Calculated properties

Ba2AuAlO4 (space group P4/mmm) was studied in LAK, where its theoretical E$_{gap}$ equals 2.35 eV.
Within HISS, CdCo3O4 (space group R3m) (remark: not the ground state) is found to have a maximum local spin moment of 2.619 Bohr magnetons.
tetragonal LaAuSi (space group I-4m2) was studied in MACE-MPA-0 (machine-learned potential), where its ΔH$_f$ equals -0.84 eV/atom.
MgScTi (space group P3m1) was studied in r2SCAN meta-GGA, where its ρλ figure of merit for basal-plane transport equals 17.80 10⁻¹⁶ Ω m² and its ρ$_{0λ}$ along c equals 59.41 10⁻¹⁶ Ω m².